Calculations on W4Cr5(100) [I4/mmm] (t_film = 8.9 Å) with HSE06 yield a density of states within about 0.2 eV of the Fermi level of 0.542 states/eV per atom.

With PET-OMAD-S (machine-learned potential), we obtain for the (001) surface of CuIn2Sb2 [P21/c] (5.6 Å film) a surface energy of 0.4 J/m².

With PBEsol, we obtain for cesium at the potassium position (CsK) (site 2 of 2) in K4Zr5O12 [P-3m1] (substituted fraction x = 1/8) a substitution energy of 0.5 eV.

With PBEsol+DMFT, we obtain for neutral copper on the cobalt site (CuCo) in CuCo2Te4 [I4_1/amd] (calculated in a cell of 28 atoms) a largest lasting moment of a d shell in the paramagnet of 0.112 μB and a largest instantaneous moment of a d shell of 1.324 μB.

Calculations on Re2SSe2Te [P-1] with rVV10 yield a calculated widest gap near the Fermi level of 0.745 eV and a calculated gap between filled and empty levels of 0.745 eV.

Calculations on Pb4Cd2S3Se3(010) [C2/m] (t_film = 18.5 Å) with MS1 yield an ionization potential of 4.4 eV.

Calculations on Ba3Sc2Bi4(110) [C2/m] (t_film = 13.8 Å) with vdW-DF3-opt2 yield an ionization potential of 3.7 eV.

Calculations on V2AlN [R-3m] with vdW-DF2 yield a density of states within about 0.4 eV of the Fermi level of 0.969 states/eV per atom.

With OFR2, we obtain for Fe4Co8InGa3 [Pm-3m] a net magnetic moment of 1.3 μB per atom.

Calculations on Mg8Ga(001) [I4/mmm] (t_film = 6.6 Å) with PBEsol yield a surface energy of 0.8 J/m².

Calculations on tin at the gallium position (SnGa) in HfFeCoGa [F-43m] (substituted fraction x = 1/8) with r²SCAN yield a density of states within about 0.4 eV of the Fermi level of 0.540 states/eV per atom.

With r²SCAN, we obtain for In5Al3As8 [Cm] a lattice constant a of 27.53 Å, a lattice constant b of 4.199 Å and a lattice constant c of 7.282 Å.

Calculations on cadmium at the iridium position (CdIr) in NaBaIrH6 [F-43m] (substituted fraction x = 1/4) with r²SCAN yield a net spin moment of the cell of 1 μB and a largest spin moment on one atom of 0.067 μB.

Calculations on Hf2NbWC3 [P-1] with PET-OMAD-S (machine-learned potential) yield a shear modulus (Hill average) of 155.4 GPa, a Young's modulus (Hill average) of 378.8 GPa, a highest zone-centre vibration of the computed cell of 701.3 cm⁻¹, an energy of mixing from Hf2W2C3 and Hf2Nb2C3 in the C2/m structure of -6.531 meV/atom, a Poisson's ratio (Hill average) of 0.219 and a longitudinal speed of sound in a polycrystal of 5.888 km/s.

Calculations on the (100) surface of NaLaTiO4 [P4/nmm] (5.6 Å film) with r2SCAN+D3(BJ) yield an ionization potential of 4.6 eV.

With EAM (force field), we obtain for Pt7Ag4 [C2/m] a bulk modulus of 201 GPa.

With PBEsol, we obtain for SrRuPb2O6 [P2_1/c] a density of states within about 0.4 eV of the Fermi level of 0.374 states/eV per atom, a spin polarisation near the Fermi level of 12.32 % and a largest spin moment on one atom of 1.174 μB.

With HSE06, we obtain for calcium at the potassium position (CaK) in potassium metatantalate [C2/c] (substituted fraction x = 1/8) a substitution energy of -0.9 eV.

Calculations on silicon at the gallium position (SiGa) (site 2 of 3) in In3Ga3As2Sb4 [Cm] (Si doping level: 11.1%) with HSE06 yield a calculated gap between filled and empty levels of 0.000 eV.

With PBEsol+D3, we obtain for CuI2Br [P2_1/m] (remark: doubtful: it includes the strain energy of another functional's geometry) a formation energy of -0.4 eV per atom.

Calculations on titanium at the niobium position (TiNb) in NbRu2Ni [P4/mmm] (substituted fraction x = 1/8) with r²SCAN yield a substitution energy of -0.3 eV.

Calculations on tellurium at the selenium position (TeSe) in Sc5Se4S [I4/m] (substituted fraction x = 1/12) with LDA yield a density of states within about 0.4 eV of the Fermi level of 0.540 states/eV per atom.

Calculations on Ba2SrCa(110) [P4mm] (t_film = 16.9 Å) with HSE06 yield a work function of 2.6 eV.

With r²SCAN, we obtain for AuAgIn4 [P4/mmm] a volume of 24 Å³ per atom.

With HSE06, we obtain for La2Cu3Al [P6_3/mmc] a density of states within about 0.4 eV of the Fermi level of 0.379 states/eV per atom.

Calculations on a film with its surfaces parallel to the (110) planes of HgZnS2 (~8 Å thick, indexed on the ordered crystal's axes, outermost S replaced by Se) with PBEsol yield an ionization potential of 5.7 eV.

With GFN1-xTB (tight binding), we obtain for Ge3Si5C6 [Cm] a density of states within about 0.4 eV of the Fermi level of 0.086 states/eV per atom.

With HSEsol, we obtain for a sheet of WReS4 [Pmmn] (1 layer) a calculated band gap of 0.0 eV.

Calculations on a neutral Mo vacancy in YMo6Se8 [R-3] (30-atom cell) with GFN1-xTB (tight binding) yield a density of states within about 0.4 eV of the Fermi level of 0.808 states/eV per atom.

With rVV10, we obtain for a neutral carbon vacancy (VC) (site 7 of 7) in Hf3TaNb3C7 [Cm] (42-atom host supercell, chemical potentials taken from the elemental phases) (remark: doubtful: it includes the strain energy of another functional's geometry) a formation energy of 0.0 eV.

Calculations on a neutral strontium vacancy (VSr) in SrMgCu2 [P6_3/mmc] (calculated in a cell of 32 atoms) with r²SCAN yield a largest shift of a host atom of 0.130 Å.

With r2SCAN+D3(BJ)-ATM, we obtain for K2VBr6 [C2/m] a net magnetic moment of 0.1 μB per atom.